DFT results

At the LAK on r2SCAN geometries level, ZnO (P63mc) with Mo on 1.39% of the Zn sites (5.9×10²⁰ cm⁻³) (periodic array of neutral dopants, at the undoped r2SCAN lattice, site symmetry 3m, no spin-orbit coupling) (remark: not checked against measurements) shows a mean energy of the second-lowest minority-spin molybdenum d level in the conduction band above the valence band maximum of 3.92 eV, an E_bottom of the second-lowest minority-spin Mo d level in the CB measured from the VBM of 3.81 eV, a highest energy of the second-lowest minority-spin molybdenum d level in the conduction band above the valence-band top of 4.13 eV, an occupation of the second-lowest minority-spin Mo d level in the CB of 0.0 % and a molybdenum fraction of the second-lowest minority-spin Mo d-derived level in the conduction band of 50 %.